First-principles data

Within G0W0 with the Bethe-Salpeter equation (from r²SCAN), (Se4)(SO3F)2 (P-1) is found to have a theoretical G0W0+BSE optical gap of 2.01 eV, a G0W0-BSE energy of the first direct exciton of 2.01 eV and a theoretical excitonic binding energy entering the optical bandgap of 0.80 eV.
CsGaS2-mC16 was studied in G0W0 with the Bethe-Salpeter equation (from r²SCAN), where its theoretical G0W0+BSE optical gap equals 4.40 eV, its G0W0-BSE energy of the first direct exciton equals 4.46 eV and its theoretical excitonic binding energy entering the optical bandgap equals 0.81 eV.